formula & symmetry & functional & remark & result & lab value \\
\hline
zinc-blende AlSb & - & HSE06 & - & TO phonon at Γ 319 cm⁻¹ & zone-centre TO phonon = 318 cm⁻¹ (zincblende, 298 K) \\
wurtzite BeO & P6$_3$mc, No. 186 & r²SCAN+rVV10 & the highest polar mode's & TO phonon at Γ 742 cm⁻¹ & zone-centre TO phonon = 725 cm⁻¹ (wurtzite, single crystal, E1) \\
rock-salt PbTe & Fm-3m & BLYP & negative for an imaginary frequency, so the structure is unstable in this method & TO phonon at Γ -41.3 cm⁻¹ & zone-centre TO phonon = 32 cm⁻¹ \\
rock-salt SnTe & Fm-3m & PBE+D3 & - & TO phonon at Γ 35.4 cm⁻¹ & zone-centre TO phonon = 3.2 meV (rock salt, 4 K) \\
1T-ZrSe$_2$ & P$\bar{3}$m1, No. 164 & HSE06 & the highest polar mode's & TO phonon at Γ 259 cm⁻¹ & - \\
zinc-blende GaAs & - & r²SCAN+D4 & - & TO phonon at Γ 269 cm⁻¹ & zone-centre TO phonon = 266 cm⁻¹ (infrared absorption maximum) \\
cryolite-type YK$_3$F$_6$ & P2$_1$/c, No. 14 & r2SCAN & the highest polar mode's & TO phonon at Γ 414 cm⁻¹ & - \\
HgTe & F$\bar{4}$3m, No. 216 & revPBE & - & TO phonon at Γ 88.8 cm⁻¹ & zone-centre TO phonon = 14.6 meV (zincblende, 4 K) \\
orthorhombic Ta$_3$N$_5$ & - & B3LYP & the highest polar mode's & TO phonon at Γ 848 cm⁻¹ & - \\
NiWO4 & P2/c & PBE & the highest polar mode's & TO phonon at Γ 799 cm⁻¹ & - \\
tetragonal TbPO$_4$ & - & r2SCAN & the highest polar mode's & TO phonon at Γ 1052 cm⁻¹ & - \\
Sc3CrO6 & R-3 & PBE+U & the highest polar mode's & TO phonon at Γ 606 cm⁻¹ & - \\
cubic BiAgCs$_2$Br$_6$ & - & r²SCAN+rVV10 & the highest polar mode's & TO phonon at Γ 150 cm⁻¹ & - \\
Zr$_2$Nd$_2$O$_7$ & Fd$\bar{3}$m, No. 227 & B3LYP & the highest polar mode's & TO phonon at Γ 493 cm⁻¹ & - \\
rock-salt CrN & Fm-3m & PBE+U & - & TO phonon at Γ 368 cm⁻¹ & - \\
chalcopyrite GaAgS$_2$ & I$\bar{4}$2d, No. 122 & revPBE+D3 & the highest polar mode's & TO phonon at Γ 369 cm⁻¹ & - \\
C & Fd-3m & SCAN & - & TO phonon at Γ 1343 cm⁻¹; LO phonon at Γ 1343 cm⁻¹ & zone-centre TO phonon = 1332 cm⁻¹ (diamond, 300 K, Raman), zone-centre LO phonon = 39.9 THz (diamond, 300 K, degenerate TO/LO mode, Raman spectroscopy) \\
pyrochlore Hf$_2$La$_2$O$_7$ & - & r²SCAN+D3 & the highest polar mode's & TO phonon at Γ 501 cm⁻¹ & - \\
AlN & F-43m & BLYP & - & TO phonon at Γ 623 cm⁻¹ & zone-centre TO phonon = 655 cm⁻¹ (zincblende) \\
RbCoF3 & Pm-3m & r²SCAN+rVV10 & the highest polar mode's & TO phonon at Γ 403 cm⁻¹ & - \\
rock-salt NaCl & Fm-3m & optB86b-vdW & - & TO phonon at Γ 174 cm⁻¹ & zone-centre TO phonon = 164 cm⁻¹ (approximate, single infrared absorption band) \\
scheelite SrWO4 & I41/a & BLYP & the highest polar mode's & TO phonon at Γ 767 cm⁻¹ & - \\
zinc-blende GaP & F$\bar{4}$3m, No. 216 & rVV10 & - & TO phonon at Γ 341 cm⁻¹ & zone-centre TO phonon = 366 cm⁻¹ (300 K, Raman) \\
delafossite CuInO2 & R-3m & r²SCANh & the highest polar mode's & TO phonon at Γ 624 cm⁻¹ & - \\
cubic BP & - & B3LYP & - & TO phonon at Γ 820 cm⁻¹ & zone-centre TO phonon = 24.6 THz \\
rock-salt RbBr & Fm$\bar{3}$m, No. 225 & PBE0 & - & TO phonon at Γ 79.7 cm⁻¹ & zone-centre TO phonon = 89.77 cm⁻¹ (300 K) \\
chalcopyrite FeCuS$_2$ & - & HSEsol & the highest polar mode's & TO phonon at Γ 370 cm⁻¹ & - \\
zinc-blende CdTe & F-43m & revPBE+D3 & - & TO phonon at Γ 145 cm⁻¹ & zone-centre TO phonon = 140 cm⁻¹ (single crystal, 293 K, polished on pitch, infrared reflectivity) \\
pyrochlore Ti$_2$Y$_2$O$_7$ & Fd$\bar{3}$m, No. 227 & HSE06+D3 & the highest polar mode's & TO phonon at Γ 567 cm⁻¹ & - \\
wurtzite GaN & P6$_3$mc, No. 186 & HSEsol & the highest polar mode's & TO phonon at Γ 573 cm⁻¹ & zone-centre TO phonon = 69.4 meV (wurtzite) \\
CsCl-type CsI & - & revPBE & - & TO phonon at Γ 33.3 cm⁻¹ & zone-centre TO phonon = 63.7 cm⁻¹ (CsCl structure, 298 K, inelastic neutron scattering) \\
BN & F$\bar{4}$3m, No. 216 & PBE & - & TO phonon at Γ 1027 cm⁻¹ & zone-centre TO phonon = 1065 cm⁻¹ (zincblende, 298 K, Raman microprobe) \\